At the r²SCAN on HSE06 geometries level, a F substitutional on C neighboring the Si vacancy in 4H-carborundum (4H polytype, charge -2, spin 1/2, on the hexagonal site of Si and the quasi-cubic site of C, about C1 symmetry, nucleus: C with 3 Si at 1.78 to 1.79 Å, 3.35 Å from the atom with the most spin) (remark: in a test radical the isotropic part was over 25% off the all-electron value) shows an isotropic ¹³C hyperfine coupling constant of 25.9 MHz and a ¹³C anisotropic hyperfine parameter b (A∥ = a + 2b) of 6.50 MHz.